Simulation summary

Calculations on Br-atom loss on electron ionization of gaseous NiOBr (products: NiO⁺ + Br + 2 e⁻) with ωB97M-V//ωB97X-D3(BJ) (remark: not checked against measurements) yield a thermochemical onset at 0 K of 12.01 eV.
Calculations on the gas-phase dissociative ionization e⁻ + Ir(acac)(CO)2 → Ir(CO)2⁺ + acac + 2 e⁻ (acac: acetylacetonato) with r2SCAN-D4//ωB97X-D3(BJ) (remark: not checked against measurements; a ground state's spin is unsure) yield a thermochemical onset at 0 K of 13.20 eV.
With r2SCAN-D4//ωB97X-D3(BJ), we obtain for the gas-phase dissociative ionization e⁻ + Mo(iPrCp)H2 → Mo(iPrCp)H⁺ + H + 2 e⁻ (remark: not checked against measurements; a ground state's spin is unsure) a thermochemical onset at 0 K of 8.83 eV.
Calculations on the gas-phase dissociative ionization e⁻ + WH5 → WH4⁺ + H + 2 e⁻ with PBE0-D3(BJ)//ωB97X-D3(BJ) (remark: not checked against measurements) yield a thermochemical onset at 0 K of 11.21 eV.
Calculations on the gas-phase dissociative electron attachment e⁻ + NbF2Cl2 → NbF2Cl⁻ + Cl with CCSD(T)//ωB97X-D3(BJ) (remark: not checked against measurements; a ground state's spin is unsure) yield a thermochemical onset at 0 K of 2.76 eV.
With B2GP-PLYP-D3(BJ)//ωB97X-D3(BJ), we obtain for dissociative electron attachment to gas-phase MoI3 yielding I⁻ and MoI2 (remark: not checked against measurements) a thermochemical onset at 0 K of -0.12 eV.
Calculations on the gas-phase dissociative electron attachment e⁻ + Rh(thd) → Rh⁻ + thd (thd: 2,2,6,6-tetramethyl-3,5-heptanedionato) with PBE0-D3(BJ)//ωB97X-D3(BJ) (remark: not checked against measurements; a ground state's spin is unsure; an atom's spin-orbit lowering may be too small) yield a thermochemical onset at 0 K of 2.38 eV.
With CCSD(T)//ωB97X-D3(BJ), we obtain for the gas-phase dissociative electron attachment e⁻ + IrMeF2 → IrMeF⁻ (rearranged) + F (remark: not checked against measurements; a ground state's spin is unsure) a thermochemical onset at 0 K of 1.99 eV.
Calculations on the gas-phase dissociative electron attachment e⁻ + MgEt(OH) → MgEt + OH⁻ with PBE0-D3(BJ)//ωB97X-D3(BJ) (remark: not checked against measurements) yield a thermochemical onset at 0 K of 2.86 eV.
Calculations on the gas-phase dissociative ionization e⁻ + NEtMe2 → NMe2 + C2H5⁺ + 2 e⁻ (parent molecule: ethyldimethylamine) with PBE0-D3(BJ)//ωB97X-D3(BJ) yield a thermochemical onset at 0 K of 11.27 eV.
Calculations on the dissociative attachment of a free electron to CClBr (gas phase, products CCl⁻ and Br) with r2SCAN-D4//ωB97X-D3(BJ) (remark: not checked against measurements) yield a thermochemical onset at 0 K of 1.35 eV.
Calculations on O⁺ fragment ion production via e⁻ + POCl3 → PCl3 + O⁺ + 2e⁻ in the gas phase with PBE0-D3(BJ)//ωB97X-D3(BJ) (remark: not checked against measurements) yield a thermochemical onset at 0 K of 18.98 eV.
With CCSD(T)//ωB97X-D3(BJ), we obtain for the gas-phase dissociative electron attachment e⁻ + Ta(OMe) → Ta + OCH3⁻ (remark: not checked against measurements; includes a large, rough spin-orbit shift; spin-contaminated; an atom's spin-orbit lowering may be too small) a thermochemical onset at 0 K of 2.90 eV.
Calculations on the gas-phase dissociative electron attachment e⁻ + InMe2(SMe) → InMe(SMe) + CH3⁻ with CCSD(T)//ωB97X-D3(BJ) (remark: not checked against measurements) yield a thermochemical onset at 0 K of 2.63 eV.
Calculations on the gas-phase ion-pair dissociation e⁻ + AlF(NH2)2 → Al(NH2)2⁺ + F⁻ + e⁻ with r2SCAN-D4//ωB97X-D3(BJ) (remark: not checked against measurements) yield a thermochemical onset at 0 K of 10.21 eV.
Calculations on F⁺ fragment ion production via e⁻ + CF3CF2CHF2 → CHF2CFCF3 + F⁺ + 2e⁻ in the gas phase (parent molecule: 1,1,1,2,2,3,3-heptafluoropropane) with r2SCAN-D4//ωB97X-D3(BJ) yield a thermochemical onset at 0 K of 22.34 eV.
With B2GP-PLYP-D3(BJ)//ωB97X-D3(BJ), we obtain for the gas-phase ion-pair formation e⁻ + ZnEtBr → ZnEt⁺ + Br⁻ + e⁻ (remark: not checked against measurements) a thermochemical onset at 0 K of 7.74 eV.
Calculations on the gas-phase dissociative ionization e⁻ + LaCp2 → LaCp⁺ + Cp + 2 e⁻ with ωB97M-V//ωB97X-D3(BJ) (remark: not checked against measurements) yield a thermochemical onset at 0 K of 9.01 eV.
Calculations on the gas-phase ion-pair formation e⁻ + MoCpCl(CO)2 → MoCl(CO)2⁺ + Cp⁻ + e⁻ with B2GP-PLYP-D3(BJ)//ωB97X-D3(BJ) (remark: not checked against measurements; a ground state's spin is unsure) yield a thermochemical onset at 0 K of 10.48 eV.
Calculations on dissociative electron attachment to gas-phase RuClBr3 yielding Br⁻ and RuClBr2 with PBE0-D3(BJ)//ωB97X-D3(BJ) (remark: not checked against measurements) yield a thermochemical onset at 0 K of -1.25 eV.
Calculations on the gas-phase dissociative ionization e⁻ + SeO2F → SeOF + O⁺ + 2 e⁻ with B2GP-PLYP-D3(BJ)//ωB97X-D3(BJ) (remark: not checked against measurements) yield a thermochemical onset at 0 K of 16.04 eV.
With B2GP-PLYP-D3(BJ)//ωB97X-D3(BJ), we obtain for the gas-phase dissociative electron attachment e⁻ + SiMe2(SMe) → SiMe(SMe) + CH3⁻ (remark: not checked against measurements) a thermochemical onset at 0 K of 2.18 eV.
Calculations on the gas-phase dissociative electron attachment e⁻ + MoCpH → MoCp + H⁻ with CCSD(T)//ωB97X-D3(BJ) (remark: not checked against measurements; some of this molecule's thresholds have a large triples correction; a ground state's spin is unsure) yield a thermochemical onset at 0 K of 2.48 eV.
Calculations on the gas-phase dissociative electron attachment e⁻ + TeMe(vinyl) → Te(vinyl) + CH3⁻ with r2SCAN-D4//ωB97X-D3(BJ) (remark: not checked against measurements) yield a thermochemical onset at 0 K of 2.17 eV.
With ωB97M-V//ωB97X-D3(BJ), we obtain for the gas-phase dissociative electron attachment e⁻ + NMe2 → MeN=CH2 + H⁻ (parent molecule: dimethylaminyl radical) (remark: not checked against measurements) a thermochemical onset at 0 K of 0.69 eV.
Calculations on dissociative electron attachment to gas-phase HfF2(OH) yielding F⁻ and HfF(OH) with B2GP-PLYP-D3(BJ)//ωB97X-D3(BJ) (remark: not checked against measurements) yield a thermochemical onset at 0 K of 3.30 eV.
With B2GP-PLYP-D3(BJ)//ωB97X-D3(BJ), we obtain for the gas-phase dissociative ionization e⁻ + BCl2(OiPr) → BCl2 + OiPr⁺ (rearranged) + 2 e⁻ (remark: not checked against measurements) a thermochemical onset at 0 K of 11.50 eV.
Calculations on the gas-phase dissociative ionization e⁻ + MoO2Cl2(SMe2) → MoO2Cl2⁺ + Me2S + 2 e⁻ with B2GP-PLYP-D3(BJ)//ωB97X-D3(BJ) (remark: not checked against measurements) yield a thermochemical onset at 0 K of 12.65 eV.
With B2GP-PLYP-D3(BJ)//ωB97X-D3(BJ), we obtain for the gas-phase dissociative ionization e⁻ + TiCpF → TiF⁺ + Cp + 2 e⁻ (remark: not checked against measurements) a thermochemical onset at 0 K of 11.42 eV.
Calculations on F⁺ fragment ion production via e⁻ + AsF4 → AsF3 + F⁺ + 2e⁻ in the gas phase with B2GP-PLYP-D3(BJ)//ωB97X-D3(BJ) (remark: not checked against measurements) yield a thermochemical onset at 0 K of 18.78 eV.
Calculations on Cl⁺ fragment ion production via e⁻ + MnCl(CO)4 → Mn(CO)4 + Cl⁺ + 2e⁻ in the gas phase with ωB97M-V//ωB97X-D3(BJ) (remark: not checked against measurements; a ground state's spin is unsure) yield a thermochemical onset at 0 K of 17.03 eV.
Calculations on the dissociative attachment of a free electron to MoF4Cl (gas phase, products MoF3Cl⁻ and F) with B2GP-PLYP-D3(BJ)//ωB97X-D3(BJ) (remark: not checked against measurements) yield a thermochemical onset at 0 K of 1.47 eV.